Computed values

Calculations on Ba₂IrCuAl₄ in Amm2 with DFT-LDA yield a density of states within about 0.2 eV of the Fermi level of 0.559 states/eV per atom.
Calculations on MgInVCl6 in P312 with MS-B86bl yield a density of states within about 0.2 eV of the Fermi level of 0.455 states/eV per atom, a spin polarisation near the Fermi level of 99.19 % and a largest spin moment on one atom of 2.081 μB.
Calculations on MnIrCoAl in P4/nmm (+2.4% uniaxial deformation along [001], cell otherwise fixed) with r2SCAN meta-GGA yield a density of states within about 0.2 eV of the Fermi level of 0.591 states/eV per atom, a spin polarisation near the Fermi level of 7.68 %, a largest spin moment on one atom of 3.619 μB, an orbital moment of the most magnetic element of 0.035 μB, an energy relative to the unstrained cell of 5.433 meV/atom and a uniaxial stress, positive in tension of 5.651 GPa.
With DFT (PBEsol), we obtain for full-Heusler FeCo₂Ge ((001) in-plane biaxial strain of +2%) (remark: doubtful: the average over energy may be far from the value at the Fermi level itself, and can even change the other way) a density of states within about 0.2 eV of the Fermi level of 1.178 states/eV per atom.
With HSE06+D3(BJ), we obtain for HfTaS₂Se₂ in C2/m (-2.25% equibiaxial strain in (100), other strain components zero) a density of states within about 0.2 eV of the Fermi level of 0.238 states/eV per atom.
With r2SCAN+D3(BJ), we obtain for Sb₂Ga₂Se₃Te₃ in P2/m a density of states within about 0.2 eV of the Fermi level of 0.336 states/eV per atom.
With r2SCAN meta-GGA, we obtain for famatinite Cu3SbS4 in I-42m (-0.5% uniaxial strain along [001]) a density of states within about 0.2 eV of the Fermi level of 0.141 states/eV per atom, an energy relative to the unstrained cell of 0.087 meV/atom and a uniaxial stress, positive in tension of -0.257 GPa.
Calculations on V₃Al in P4/mmm with r2SCAN+rVV10 yield a density of states within about 0.2 eV of the Fermi level of 0.700 states/eV per atom and a mean Fermi velocity of 2.940 10⁵ m/s.